First-principles data

hexagonal Mo2GaC(0001) on a monoclinic ZrS3(001) substrate; r²SCAN+rVV10 with HSE06 band edges (remark: this method failed a lab check: a barrier's change between two metals on one substrate); n-type barrier height 0.03 eV; p-type barrier height 1.94 eV
VIr3 on diamond(110); r²SCAN with HSE06 band edges (remark: this method failed its lab check); n-type barrier height 4.30 eV; p-type barrier height 0.99 eV
cubic LaRu2(110) on an orthorhombic YF3(010) substrate; r²SCAN+rVV10 with HSE06 band edges (remark: this method failed a lab check: a barrier's change between two metals on one substrate); n-type barrier height 2.95 eV; p-type barrier height 7.36 eV
tetragonal Pd4Se(100) on a monoclinic As2Te3(001) substrate; r²SCAN+rVV10 with HSE06 band edges (remark: this method failed a lab check: a barrier's change between two metals on one substrate); n-type barrier height 0.18 eV; p-type barrier height 0.48 eV
V(110) bonded to Al2O3(0001) (corundum type); r²SCAN+rVV10 with HSE06 band edges; n-type barrier height 3.89 eV
Si channel with an a-LaScO3 dielectric; r²SCAN with hybrid band edges (remark: a learned potential made the glass; this method failed its lab check); conduction band discontinuity (insulator minus the semiconductor) 1.762 eV; valence band discontinuity (barrier for holes from the semiconductor into the insulator) 2.578 eV [measured: the interface of Si with LaScO3: valence band offset 2.5 eV (in size, film, internal photoemission); the interface of Si with LaScO3 (amorphous): conduction band offset 2 eV (LaScO3's edge is the higher, film, internal photoemission and photoconductivity)]
Pmmn Cu3Sn(001) on R-3c AlF3(11-20); r²SCAN+rVV10 with HSE06 band edges (remark: this method failed a lab check: a barrier's change between two metals on one substrate); n-type barrier height 1.52 eV; p-type barrier height 9.23 eV
SiGe channel with an a-Al2O3 dielectric; r²SCAN with hybrid band edges, after melting in r²SCAN (remark: this method failed its lab check); conduction band discontinuity (insulator minus the semiconductor) 2.037 eV; valence band discontinuity (barrier for holes from the semiconductor into the insulator) 4.332 eV